reaction Ru(cymene)(chd)* → Ru(cyclo[CH2CHCHCHCHCH])(cymene)* + H* on Ru(10-15) precovered with 11.8 H per nm², 1.69 nm² cell, chd: 1,3-cyclohexadiene, cymene: p-cymene by harmonic transition-state theory on r2SCAN+rVV10//rev-vdW-DF2 (remark: the same calculation in rev-vdW-DF2 missed its lab check on clean surfaces' barriers; no saddle, as the path falls straight to the products; may be too fast, as any rise to the separated fragments isn't counted) -> log10 of the reactive sticking coefficient at 300 °C, neglecting site blocking by the layer 0.0